DFT results

formula	space group	theory	E_f [eV/atom]	experiment
Ni2Cr2Ti2O9	P-3c1, #165	r2SCAN+U	-2.4	-
InBi2	P-3m1, #164	DFT-LDA	0.0	-
BeIn2S4	Fd-3m	r²SCAN	-0.8	-
Li2CaSe2	P-3m1	r2SCAN+rVV10	-1.8	-
β-zinc phosphate	P2_1/c, #14	r2SCANh	-2.2	Zn3(PO4)2 (phase not stated): formation enthalpy -2892 kJ/mol, or -2.306 eV/atom (298 K)
Zn2SnN3	Cmc2_1, #36	r2SCAN+rVV10	0.1	-
Ni3ZnInGa	P-6m2	GGA-PBEsol	-0.3	-
Ti5Si3C	P6_3/mcm, #193	r²SCAN	-0.9	-
Mg3Cu8Sn	R3m, #160	r²SCAN	-0.1	-
Cu3NbO4	I-42m, #121	r2SCAN+U	-1.5	-
CaIn2P2	P63/mmc	r2SCAN+rVV10	-0.8	-
SrHgZn4	P-6m2	r²SCAN	-0.2	-
Zn2Ga4O7F	R3m	r²SCAN	-1.9	-
HfFe	Pm-3m	r²SCAN	-0.1	-
LiMgCuGa	F-43m, #216	r²SCAN	-0.2	-
lanthanum vanadate	P2_1/c, #14	r²SCAN	-3.3	-